Task: estimate the r2SCAN+rVV10//rev-vdW-DF2 result for O3 adsorbed on Ru(0001) precovered with 0.6 cymene per nm² (1.59 nm² cell, cymene: p-cymene) (remark: the same calculation in rev-vdW-DF2 missed its lab check on clean surfaces; includes a transfer of charge that depends on the cell, and is probably overstated; an adsorbed state may be short-lived; only a state on top of the layer, and a chemisorbed one may have been missed; it may split as it lands).
Answer: E$_{ad}$ (negative = bound) -0.80 eV

Task: estimate the r2SCAN+rVV10 result for the reaction Si-CH3 + H2O → Si-OH + CH4 of one molecule with one Si-CH3 bond in methyl-terminated OSG (SiCOH) with Me/Si ≈ 0.67 (Si$_{27}$C$_{18}$O$_{45}$H$_{54}$ cell) (unreacted host alone, ahead of attack on Si (linked to 3 O, 1 C) with C leaving (linked to 3 H, 1 Si, at 110°/111°/111° to the bond), for one representative linkage of 1.84 Å) (remark: the glass is a bond-switching model).
Answer: partial charge of the attacked silicon from Bader analysis 3.15 e and Bader charge of the leaving carbon -0.79 e